{"compound": "a-GaZnO (Ga:Zn = 2:1)", "system": "Ga atom (bonded to 4 O at 1.82 to 1.89 Å), quenched structure 1, no defects", "method": "HSE06 on r2SCAN geometries", "remark": "such values missed their lab check; a learned potential made the glass; the sign means little, as η is near 1", "⁷¹Ga quadrupolar coupling constant C_Q [MHz]": 16.2}
{"compound": "P42/nmc-phase ZrO2 whose cation sites are 3.12% Sr and whose O sites are 1.56% vacant, the vacancies compensating the dopant", "system": "epitaxially strained to the (111) plane of the polar phase at +1% biaxial strain, in its own lowest-energy orientation, single Zr31SrO63 SQS", "method": "PBEsol", "remark": "the same calculation in r2SCAN+rVV10 missed its lab check; the tetragonal cell is distorted, and is tetragonal only on average", "mean static dielectric constant at fixed strain": 39.4, "clamped out-of-plane static dielectric constant, with the fourfold axis tilted about 55° from the normal": 36.4, "minimum principal static dielectric constant (clamped, constant strain)": 23.9, "intermediate principal component of the static permittivity tensor (clamped)": 46.4, "highest principal component of the static clamped-strain permittivity": 48.0}
{"compound": "amorphous-phase In2O3", "system": "O atom (bonded to 4 In at 2.14 to 2.31 Å), quenched structure 3, no defects", "method": "r2SCAN", "remark": "such values missed their lab check; a learned potential made the glass", "oxygen-17 quadrupolar coupling C_Q [MHz]": 5.52, "η (EFG)": 0.29}
{"compound": "gas-phase reaction Ru(dmpd)2 → Ru(CH3C(CH2)CHC(CH2)CH2)(dmpd) + H", "system": "dmpd: 2,4-dimethylpentadienyl", "method": "rev-vdW-DF2//PBE0-D3(BJ)", "remark": "not checked against measurements", "reaction enthalpy ΔrH at T = 298 K [kJ/mol]": 376.4}